HSE run on Co5Ir4, (110)-cut slab, ≈11-Å-thick layer, film plane {100} in the underlying cubic frame, outermost Co exchanged for Ni finished: magnetic moment per atom = 1.13 Bohr magnetons per atom
GGA-PBEsol run on ZnZr2Si (space group Amm2, no. 38), (010) surface, 9.5 Å thick finished: average DOS within approximately ±0.2 eV of the Fermi level = 0.871 states/eV per atom
r²SCAN run on MgHg2Zn5S8 (space group P3m1), Ga substituting for Zn (site 4 of 5), 1 in 15 finished: substitution energy = 1.39 eV
LDA run on AgNiO2 (silver nickelate) (space group C2/c, no. 15), (001) surface, 5.0 Å thick finished: ionization potential (IP) = 5.35 eV
GGA-PBEsol run on CuGeO3 (copper germanate) (space group P21/c, no. 14), (010) surface, 10.1 Å thick (remark: doubtful: two programs disagree under PBEsol) finished: E_surf = 1.13 J/m^2
HISS run on Sn3ScMg2, (100)-cut slab, ~9 Å slab cut parallel to the {110} planes of the tetragonal parent structure finished: workfunction = 3.93 eV
r2SCAN+SOC run on Mg2BaSi2 (space group I4/mmm, no. 139) finished: average DOS within approximately ±0.4 eV of the Fermi level = 0.235 states/eV per atom
GGA-PBEsol run on Sn3MoS4Te4 (space group Cm, no. 8), Bi substituting for Te (4-fold site), on 1 of 8 sublattice sites finished: average DOS within approximately ±0.4 eV of the Fermi level = 0.474 states/eV per atom
BLYP run on Sn5Co2Lu2La2 (space group Cm, no. 8) (remark: doubtful: it includes the strain energy of another functional's geometry) finished: enthalpy of mixing ΔH_mix from the C2/m end members Lu4Co2Sn5 and La4Co2Sn5 = 19.71 meV/atom
HSE run on HgCu2GeSe2Te2 (space group Fmm2, no. 42), (110) surface, 14.9 Å thick (remark: doubtful: it includes the strain energy of another functional's geometry) finished: E_surf = 0.45 J/m^2
r²SCAN run on IrPt2CuAl8 (space group C222) finished: lattice parameter a = 5.248 Å, lattice parameter b = 8.389 Å, c = 8.542 Å
GGA-PBEsol run on Zn8Se4TeS3 (space group R3m, no. 160) finished: formation energy from the elements = -0.66 eV atom⁻¹